Computed values

compound; symmetry; system; theory; remark; result
non-crystalline In–Ga–Zn oxide with [In]:[Ga]:[Zn] = 3:2:1; -; "O atom (bonded to 3 In and 1 Zn; 3.34 Å from the defect) at an O vacancy holding one H (charge -1; as H on metal; the missing O was bonded to 4 In; nearest metals In at 1.9 Å, In at 2.1 Å, In at 2.4 Å, In at 2.9 Å and Ga at 3.5 Å)"; DFT (r2SCAN); "such values missed their lab check; a learned potential made the glass; it may ionize in a larger cell; metals trap two of the electrons, and in HSE06 such forms are almost never as stable as charge +1"; "¹⁷O quadrupolar coupling constant C_Q 1.05 MHz; asymmetry parameter η of the electric field gradient tensor 0.54"
RuO₄(ads) on clean Ti(0001); -; coverage 0.84 per nm², intact; r2SCAN+rVV10; "partly dissociated, with a bond stretched by over 18%; the slab's magnetism is unchecked; the slab's magnetism is probably much exaggerated; at best metastable, as a reacted form is lower in r2SCAN+rVV10"; "ΔΦ_ads 0.52 eV; unsigned net spin moment of the adsorbate by Hirshfeld population analysis 0.07 μ_B"
4H-carborundum; No. 186; pair made of a Cl-for-C substitution and a vanadium-for-Si substitution, 4H polytype, charge +2, spin 1, on the quasi-cubic site of C and the quasi-cubic site of Si, about C3v symmetry, nucleus: Si with 4 C at 1.89 to 1.96 Å, 4.37 Å from the atom with the most spin; DD-PBE0 on HSE06 geometries; -; integrated spin magnetization in the atom's Voronoi volume -0.003 electrons
clean Cu(110) + 16.7 S/nm²; -; recoil ejection of S from the surface, kick along the outward normal to the S atom, which has 4 S-Cu bonds to the surface and is outermost, 0.72 nm² cell at 0 K; DFT (r2SCAN); this method missed its lab check on differences between elements' cohesive energies; neutral S removal energy at frozen geometry 5.10 eV
diamond cubic elemental silicon; No. 227; Ru interstitial defect, neutral, 2 unpaired electrons; HSE06 (partly with r2SCAN force constants) + T-matrix and Boltzmann transport; "the same calculation in r2SCAN missed its lab check; leaves out scattering by the defect's spin or reorientation; from a small supercell, whose images affect the defect strongly"; "defect density required to reduce the lattice thermal conductivity by 10% at room temperature 2.8e+18 cm^-3; defect density required to reduce the lattice thermal conductivity by 50% at room temperature 6.1e+19 cm^-3"
pristine Ta(110); -; "C atom (in CH3; bonded to 3 H, and to 3 Ta of the surface; one of 2 alike) of reacted GaMe3 (split into CH3Ga (on Ta) and 2 × CH3 (on Ta)), coverage 0.81 per nm²"; PBEsol ΔSCF on r2SCAN+rVV10 geometries; "its lab check passed, but had no case like this; other products may be lower"; C 1s core-level binding energy (CLBE, Fermi-level reference, aligned to one measured peak) 284.37 eV
the reaction CH2CH* → CH2* + CH* on Al-terminated Ni2Al3(10-11); -; -; rev-vdW-DF2; not checked against measurements; ΔrE for separately adsorbed species -1.19 eV
bixbyite In₂O₃(111) with a bridging hydroxyl coverage of 3.4 OH/nm²; -; reaction O-H* + SnCl4 → O-SnCl3* + HCl (first ligand exchange), 1.78 nm² cell; rev-vdW-DF2//r2SCAN+rVV10; not checked against measurements; "adsorption energy prior to reaction, negative for binding -1.54 eV; energy change on going from the separated reactants to the separated products -0.20 eV; reaction energy ΔE, separated reactants → separated products, at the most favorable site found -0.46 eV; reaction energy to the adsorbed product state, referenced to the separated reactants, before desorption -0.61 eV; energy needed to release the adsorbed product into the gas phase 0.41 eV"
a (111) superlattice of rock-salt MgO and ZnO; -; 2 and 2 cation planes in turn, stress-free, space group R-3m, pseudocubic axes a ≤ b ≤ c; DFT-LDA; not checked against measurements; "unit cell parameter a 4.190 Å; lattice parameter b 4.190 Å; unit-cell edge length c 4.190 Å; volume per formula unit 18.39 Å3; greatest deviation of any interaxial angle from 90° 0.1 °"
bare Rh(111); -; ordered monolayer of the alkyne C20H38 (R-C≡CH → RCC* + ½ H2, R = octadecyl), 4.6 molecules per nm², 2 per cell; optB88-vdW on rev-vdW-DF2 geometries; "not checked against measurements; noisy by about 0.05 eV"; Φ_bare 5.46 eV
hydroxylated α-cristobalite SiO₂(101) (single silanols, 4.9 OH/nm²); -; band of the antisymmetric Si-O stretch of O bonded to two Si (one mode per cell) at the reacting site after the step O-H* + SiMe3(NEt2) → O-SiMe2(NEt2)* + CH4, 1.6 nm² cell; DFT (PBEsol); "not checked against measurements; the product may have lower forms"; infrared intensity per cell for polarization perpendicular to the surface 280 km/mol
the reaction CH3C(C)CH* → CH3CC* + CH* on Al/Ru-terminated RuAl(110); -; -; optB88-vdW//rev-vdW-DF2; not checked against measurements; ΔrE for separately adsorbed species -0.32 eV
aqueous-phase attack of the OH⁻ ion that cleaves the Si–N bond of SiF₃-NHSiH₃ (a cluster representing silicon nitride); -; no further explicit waters, etchant at 1 mol/L, associative path; LC-ωPBE-D3(BJ)/SMD//B3LYP-D4; "this method missed its lab check; the change with temperature is unreliable; with so few waters the barrier may be far off; ωB97M-V's Si-N barriers are far below those from measured etch rates"; log10(k_Eyring/s⁻¹) per bond at 80 °C with 1 mol/L etchant -4.3
baddeleyite-type hafnium(IV) oxide; -; pair made of a Si-for-Hf substitution and a Si-for-Hf substitution, net spin 0 μB at charge -2 and 1 μB at charge -3, in a metastable form at charge -2; HISS; "a lower electronic state was found; one charge is never the lowest (negative U); the pair isn't bound at some charges; such values missed their lab check"; vertical absorption energy for exciting an electron from the defect at charge -3 to the conduction band 2.91 eV
SrTiO₃ in the amorphous state; -; reaction Ti-O + NH3 → Ti-NH2 + H-O of one molecule with one Ti-O bond, at one 1.92 Å bond picked as typical, with the attacked Ti bonded to 5 O, and the leaving O to 3 Ti and 2 Sr at angles of 84°, 92°, 102° and 114° to the bond; r2SCAN+rVV10; "barely checked against measurements; a learned potential made the glass; other bonds change too; probably about 0.2 eV too low, to judge by coupled cluster on molecules; the search is unsure in glasses with a metal; the attacked bond doesn't fully break"; transition-state energy relative to the gas-phase molecule and pristine glass 2.03 eV
Ge(111) surface covered with adsorbed hydrogen; -; "reaction GeH4(g) + H* → GeH3* + H2(g) (exchange with a surface group; the molecule's Ge atom gives one of its own H atoms to the leaving group, and takes the surface's) at a surface Ge atom, 1.25 nm² cell"; r2SCAN+rVV10; not checked against measurements; "energy barrier measured from the adsorbed state 2.07 eV; energy of the transition state above the separated reactants 1.95 eV; backward barrier from the adsorbed products 2.40 eV; energetic span of the reaction path, desorption included (largest rise from any state to a later one) 2.07 eV"